Computed values

| Crystal | Space group | Case | Theory | Result |
|---|---|---|---|---|
| SrTi$_{2}$N$_{3}$ | Immm | - | r2SCAN | density of states within about 0.2 eV of the Fermi level 0.351 states/eV per atom; Drude plasma energy (mean over directions) 2.872 eV; resistivity times mean free path, ρλ (mean over directions) 21.72 10⁻¹⁶ Ω m² |
| Ga4AlN4P | R3m | - | r2SCAN | density of states within about 0.2 eV of the Fermi level 0.063 states/eV per atom |
| NbVTa$_{2}$ | Fm-3m | lattice fixed to that of NbVMo$_{2}$ | r2SCAN | density of states within about 0.2 eV of the Fermi level 1.349 states/eV per atom; mean Fermi velocity 5.119 10⁵ m/s; Drude plasma energy (mean over directions) 8.584 eV; resistivity times mean free path, ρλ (mean over directions) 3.986 10⁻¹⁶ Ω m² |
| rocksalt hafnium(IV) carbide | - | - | PBEsol+SOC | density of states within about 0.2 eV of the Fermi level 0.137 states/eV per atom |
| HfTaC$_{2}$ | R-3m | - | LDA | density of states within about 0.2 eV of the Fermi level 0.274 states/eV per atom; mean Fermi velocity 7.471 10⁵ m/s |
| ordered NbW$_{0.5}$Mo$_{0.5}$ | P4/mmm | - | LDA | density of states within about 0.2 eV of the Fermi level 0.572 states/eV per atom; mean Fermi velocity 7.686 10⁵ m/s |
| Co$_{2}$NiIn$_{3}$ | C2/m | - | HISS+SOC | density of states within about 0.2 eV of the Fermi level 0.302 states/eV per atom |
| Zr4PtZn | Cmmm | - | r²SCAN+SOC | density of states within about 0.2 eV of the Fermi level 0.692 states/eV per atom |
| GaSnSb | P-3m1 | [1-100] axis strained uniaxially by -3% | PBEsol | density of states within about 0.2 eV of the Fermi level 0.063 states/eV per atom; energy relative to the unstrained cell 5.267 meV/atom; uniaxial stress, positive in tension -1.798 GPa |
| HgScAu$_{2}$Si$_{2}$ | P-6m2 | (0001) in-plane biaxial strain of +4.5%, no out-of-plane cell relaxation | HSE06 | density of states within about 0.2 eV of the Fermi level 0.264 states/eV per atom; energy relative to the unstrained cell 47.24 meV/atom; mean in-plane stress, positive in tension 7.324 GPa |
| CdP2 | P-3m1 | - | SOGGA | density of states within about 0.2 eV of the Fermi level 0.164 states/eV per atom; mean Fermi velocity 6.010 10⁵ m/s |
| Al$_{3}$B$_{2}$P$_{4}$Sb | R3m | - | HSE06 | density of states within about 0.2 eV of the Fermi level 0.121 states/eV per atom |
| Co2HfSi2 | I4/mmm | - | LDA | density of states within about 0.2 eV of the Fermi level 0.534 states/eV per atom |
| ordered Ta$_{0.5}$Nb$_{0.5}$Pd | P4mm | - | HSE06 | density of states within about 0.2 eV of the Fermi level 0.430 states/eV per atom; mean Fermi velocity 5.517 10⁵ m/s |
| LaPtSi3 | I4mm | on the lattice of LaPtGe3 | rev-vdW-DF2 | density of states within about 0.2 eV of the Fermi level 0.299 states/eV per atom |
| ZrV$_{2}$Mo$_{3}$ | Cmmm | - | vdW-DF2 | density of states within about 0.2 eV of the Fermi level 0.986 states/eV per atom |